Simulation summary

Q: What does DFT (LDA) give for Ta4WV in P4/mmm?
A: The density of states within about 0.2 eV of the Fermi level is 1.233 states/eV per atom.

Task: estimate the DFT-PBEsol result for Pt2IrGe in #69.
Answer: density of states within about 0.2 eV of the Fermi level 0.669 states/eV per atom, shear modulus (Hill average) 57.84 GPa, Young's modulus (Hill average) 161.5 GPa, Poisson's ratio (Hill average) 0.396, longitudinal speed of sound in a polycrystal 4.265 km/s and transverse speed of sound in a polycrystal 1.769 km/s

Task: estimate the DFT-PBEsol result for LaNiGa5 in #123.
Answer: density of states within about 0.2 eV of the Fermi level 0.413 states/eV per atom, shear modulus (Hill average) 50.63 GPa, Young's modulus (Hill average) 126.6 GPa, elastic constant C11 165.1 GPa, elastic constant C12 39.07 GPa and elastic constant C13 47.07 GPa

Task: estimate the DFT-r2SCAN result for CoCN2 in P63/mmc (-2% biaxial strain in the (0001) plane).
Answer: density of states within about 0.2 eV of the Fermi level 0.325 states/eV per atom, energy relative to the unstrained cell 5.880 meV/atom and mean in-plane stress, positive in tension -5.472 GPa